Calculated properties

According to r²SCAN+DMFT at 600 K with a fixed double counting, orthorhombic AuC3Ga2Hf2Mn4 (#63) (double counting: fixed, bands: r2scan, kelvin: 600) has a magnetic ions' share of the states at the poorer edge of the gap by DMFT, taken as 0 if there is no gap or a wide band sets it of 0.00 %. According to r²SCAN, cubic perovskite BaCrO3 has a volume of 12.0 Å³ per atom. At the r²SCAN+rVV10 level, orthorhombic In2O7W (#33) shows a magnetic moment of 0.00 μB per atom. At the r²SCAN level, trigonal Cr9Si7 (#149) shows a volume of 12.5 Å³ per atom. According to PET-OMat, harmonic, on a structure that the potential relaxed and DFT didn't, orthorhombic O5Rh2Zn (#31) has a lowest optical phonon at Γ (negative if imaginary) by a learned potential of 16 cm⁻¹, a highest phonon at Γ without the LO shift by a learned potential of 708 cm⁻¹, a lowest phonon among the waves that double the cell (negative if imaginary) by a learned potential of 6 cm⁻¹, a most imaginary phonon (negative, or 0 if there is none) by a learned potential of 0 cm⁻¹, a top of the phonon spectrum by a learned potential of 708 cm⁻¹ and a mean phonon frequency by a learned potential of 377 cm⁻¹. At the HSE06+D3 level, orthorhombic BaLiMgSbTe (#62) shows a magnetic moment of 0.00 μB per atom. According to HSE, MgMn3O4 (P-43m) has a magnetic moment of 0.00 μB per atom. At the r²SCAN+U level, CrVO4 (Pmn21) shows a density of 4.65 g/cm³ and an energy above competing phases of 44 meV/atom.